Simulation summary

* hexagonal ZrTiN₂ [P6̄m2], (112̄0) facet, 9.1 Å slab: PBE N(E) within ~0.2 eV of E_F 0.523 states/eV per atom
* trigonal LiNiSSe [P3m1], (112̄0) facet, 3.5 Å slab: PBE+rVV10L N(E) within ~0.2 eV of E_F 0.620 states/eV per atom
* HfNi2Si2 [I4/mmm]: PBE N(E) within ~0.2 eV of E_F 0.544 states/eV per atom
* tetragonal W₂Mo [I4/mmm], (001) facet, 9.5 Å slab: PBE N(E) within ~0.2 eV of E_F 1.010 states/eV per atom
* cubic Mo₃Ni [Pm3̄m], (111) facet, 6.6 Å slab: PBE N(E) within ~0.2 eV of E_F 1.307 states/eV per atom
* HfTiN [Cmmm], (010) surface, 11.2 Å film: AM05 N(E) within ~0.2 eV of E_F 0.837 states/eV per atom
* tetragonal Pb₃Si₂C [I4̄m2]: r²SCAN+rVV10 N(E) within ~0.2 eV of E_F 0.189 states/eV per atom
* orthorhombic WMoN₂ [Imm2]: r²SCAN+rVV10 N(E) within ~0.2 eV of E_F 0.515 states/eV per atom, average Fermi velocity 5.965 10⁵ m/s
* L10 FeNi [P4/mmm], (110) facet, 3.5 Å slab: PBEsol N(E) within ~0.2 eV of E_F 1.032 states/eV per atom, spin polarisation in the vicinity of the Fermi level -65.88 %, maximum site-projected spin moment 2.840 μ_B
* orthorhombic PtSn₄ [Ccce], (110) facet, 8.4 Å slab: PBEsol N(E) within ~0.2 eV of E_F 0.482 states/eV per atom
* orthorhombic GdScSi₂ [Amm2]: r2SCAN N(E) within ~0.2 eV of E_F 0.507 states/eV per atom, average Fermi velocity 3.924 10⁵ m/s, spin polarisation in the vicinity of the Fermi level 0.08 %, maximum site-projected spin moment 7.115 μ_B
* MnP-type ZrTe [Pnma], (010) surface, 7.6 Å film: WC N(E) within ~0.2 eV of E_F 0.657 states/eV per atom